{"formula": "tetragonal HgNScZr₂", "sg": "#123", "xc": "SG4", "remark": "without LO-TO splitting", "highest-frequency Γ mode without LO–TO splitting [1/cm]": 558}
{"formula": "rhombohedral AsCaCdCl", "sg": "#166", "xc": "SCAN+rVV10", "calculated minimum vertical band gap [eV]": 1.398}
{"formula": "rhombohedral Cl₂HK", "sg": "#166", "xc": "optPBE-vdW", "wavenumber of the lowest-lying optical phonon at the Brillouin zone centre (negative if imaginary) [1/cm]": 67.70}
{"formula": "tetragonal ordered Ta₀.₅Nb₀.₅Au", "sg": "#123", "xc": "PET-OMat-S (machine-learned potential)", "average volume per atom [Å^3/atom]": 18}
{"formula": "tetragonal CaCoP₂Rh", "sg": "#119", "case": "+4.5% shear strain between [110] and [001]", "xc": "r²SCAN", "wavenumber of the lowest-lying optical phonon at the Brillouin zone centre (negative if imaginary) [1/cm]": 145.4}
{"formula": "LiScAuIn", "sg": "F-43m", "xc": "LDA", "average volume per atom [Å^3/atom]": 17}
{"formula": "MoRu5", "sg": "P-62m", "xc": "r²SCAN", "density of electronic states g(E) within roughly 0.2 eV on either side of the Fermi level [states/eV per atom]": 0.766, "direction-averaged ωp [eV]": 5.814, "ωp (basal plane) [eV]": 5.987, "c-axis Drude plasma frequency [eV]": 5.453, "(ρλ)_avg over directions [10⁻¹⁶ Ω m²]": 7.886, "ρλ figure of merit for basal-plane transport [10⁻¹⁶ Ω m²]": 7.511}
{"formula": "orthorhombic Al₂CoCu", "sg": "#44", "xc": "HSE12s", "remark": "doubtful: it relaxed to a cell whose proportions differ from the given one's by over 8%", "average volume per atom [Å^3/atom]": 12}
{"formula": "monoclinic CdHg₄S₃Te₂", "sg": "#8", "xc": "GGA-PBEsol", "formation energy per atom [eV atom⁻¹]": -0.2}
{"formula": "monoclinic Cl₂F₄Rb₂Zr", "sg": "#12", "xc": "GGA-PBEsol", "formation energy per atom [eV atom⁻¹]": -2.9}
{"formula": "orthorhombic OTi₃", "sg": "#65", "xc": "r²SCAN", "wavenumber of the lowest-lying optical phonon at the Brillouin zone centre (negative if imaginary) [1/cm]": 196.2, "electron-phonon coupling constant λ": 0.272, "electron mean free path at room temperature [nm]": 6.201}
{"formula": "trigonal AgCuZn", "sg": "#156", "xc": "r²SCAN", "average volume per atom [Å^3/atom]": 14}
{"formula": "monoclinic AuGeP₃Si", "sg": "#8", "case": "on the lattice of AgGeSiP3", "xc": "optB88-vdW", "density of electronic states g(E) within roughly 0.2 eV on either side of the Fermi level [states/eV per atom]": 0.141}
{"formula": "BaCuZnGa2", "sg": "I-4m2", "xc": "PET-MAD-S 1.6 (machine-learned potential)", "K0 [GPa]": 52}
{"formula": "monoclinic AsHg₃In₃P₂Se₃", "sg": "#8", "xc": "PET-OMat-S (machine-learned potential)", "average volume per atom [Å^3/atom]": 29}
{"formula": "orthorhombic AgO₂Y₂", "sg": "#69", "xc": "GGA-PBEsol", "calculated energy band gap [eV]": 0.0}
{"formula": "alpha-quartz silicon(IV) oxide", "sg": "#154", "case": "at 4 GPa", "xc": "DD-RSH-CAM", "calculated energy band gap [eV]": 11.1, "experiment": "SiO2 (quartz, P3121) at ambient pressure: band gap 9.0 eV (approximate)"}
{"formula": "orthorhombic CaS₂Se₂Zn₃", "sg": "#38", "xc": "DD-PBE0", "calculated energy band gap [eV]": 2.4}
{"formula": "monoclinic Ag₂GeHgS₃Te", "sg": "#8", "case": "-1.5% biaxial strain in the (001) plane", "xc": "optPBE-vdW", "wavenumber of the lowest-lying optical phonon at the Brillouin zone centre (negative if imaginary) [1/cm]": 14.67}
{"formula": "CuTa2Sb3", "sg": "P-4m2", "xc": "PET-OMat-S (machine-learned potential)", "Voigt–Reuss–Hill shear modulus [GPa]": 71.39, "Hill-averaged Young's modulus [GPa]": 179.5, "second-order elastic constant C11 [GPa]": 170.7, "second-order elastic constant C12 [GPa]": 97.77, "second-order elastic constant C13 [GPa]": 81.84, "second-order elastic constant C33 [GPa]": 255.1}
{"formula": "trigonal ordered In₀.₅Ga₀.₅Te", "sg": "#156", "case": "-1.2% biaxial strain in the (0001) plane", "xc": "r2SCAN+D3(BJ)", "remark": "without LO-TO splitting", "highest-frequency Γ mode without LO–TO splitting [1/cm]": 252}
{"formula": "trigonal Al₃As₄In₃Sb₂", "sg": "#156", "case": "at 4 GPa", "xc": "HSE", "volume change [%]": -5.718}
{"formula": "InSbTeO6", "sg": "P312", "xc": "GGA-PBEsol", "wavenumber of the lowest-lying optical phonon at the Brillouin zone centre (negative if imaginary) [1/cm]": 57.02}
{"formula": "monoclinic hafnium trisulphide (HfS₃)", "sg": "#11", "case": "+1.5% uniaxial strain along [010]", "xc": "r2SCAN+D3(BJ)", "wavenumber of the lowest-lying optical phonon at the Brillouin zone centre (negative if imaginary) [1/cm]": 73.38}